DFT results

## orthorhombic HgNa2Br3Cl in Amm2, #38
r2SCAN results
mean interatomic distance between chlorine and its 4 nearest neighbouring atoms: 2.773 Å

## monoclinic Pb3S2Cl2 in C2/m, #12
r2SCAN results
mean interatomic distance between chlorine and its 4 nearest neighbouring atoms: 3.073 Å